DFT results

- TaI₅* → TaI₄* + I* step on Al-terminated Al₃Ta(110) at a CH₃ precoverage of 7.2 nm⁻², 1.4 nm² cell: harmonic transition-state theory on optB88-vdW//rev-vdW-DF2 (remark: the same calculation in rev-vdW-DF2 missed its lab check on clean surfaces' barriers; the layer has a lower arrangement that the search missed; the layer rearranges into a higher form than its reference, and a lower one may exist; any barrier to entering the layer is left out; only an estimate, as no saddle converged; may be too fast, as any rise to the separated fragments isn't counted) decadic logarithm of the reactive sticking coefficient at 300 °C in the absence of blocking by the layer -1.1
- the aqueous oxidation of the Si-H bond of SiH(SiH3)(OH)-H (a cluster model of silicon) by peracetic acid, 3 further explicit waters, etchant at 1 mol/L, multistep oxidation: LC-ωPBE-D3(BJ)/SMD//B3LYP-D4 (remark: this method missed its lab check) Gibbs free energy of the reactant complex relative to the separated reactants at 25 °C 18.7 kJ/mol, Gibbs free energy of the first intermediate (adduct) relative to the separated reactants at 25 °C 79.2 kJ/mol, relative Gibbs energy of TS2 (2 H transfers, 25 °C, separated reactants = 0) 73.6 kJ/mol, Gibbs free energy change from the separated reactants to the second intermediate, an adduct, at 25 °C 32.7 kJ/mol, Gibbs energy of the third transition state relative to the separated reactants (H-O forms, Si-H breaks, O-O breaks and 3 H transfers, 25 °C) 114.3 kJ/mol, relative Gibbs energy of the post-reaction complex (25 °C, separated reactants as zero) -428.6 kJ/mol
- Si(001)-2×1 with all other surface sites capped by H, band of the rock of GeH3 bonded to Si (mixed with the rock of GeH3 bonded to Ge; motion of the slab's own bonds; 2 modes per cell) at the reacting site after the step Ge2H6(g) → GeH3* + GeH3* (at the two atoms of one dimer (bare Si and bare Ge)), 2.4 nm² cell: DFT (PBEsol) (remark: not checked against measurements; the product may have lower forms; rough, from few k-points) in-plane IR intensity per cell (x + y) 15 km/mol
- zinc-blende AlAs in F-43m, vacancy of As, net spin 1 μB at charge 0 and 0 μB at charge -1: HSE06 + one-dimensional multiphonon theory (remark: one charge is never the lowest (negative U); from an extrapolated curve; other routes probably dominate; such values missed their lab check badly, and real capture can be far faster) direct multiphonon hole capture cross-section at 300 K, charge state -1 1.5e-20 cm², direct multiphonon hole capture cross-section at 150 K, charge state -1 5.6e-22 cm², direct multiphonon hole capture cross-section at 450 K, charge state -1 2e-19 cm², nonradiative hole capture coefficient at 300 K, direct multiphonon emission, for a centre initially in charge state -1 1.8e-13 cm³/s, activation energy of the hole capture cross section near 300 K for charge state -1 0.16 eV